DFT results

PET-OMat-S (machine-learned potential) run on Ni5Te8 (P-3m1) finished: formation energy from the elements = -0.22 eV per atom
MACE-MPA-0 (machine-learned potential) run on Tl2CO3 (P63/mcm) finished: formation energy from the elements = -1.21 eV per atom; vs experiment: Tl2CO3 (C2/m): formation enthalpy -700 kJ/mol (298 K)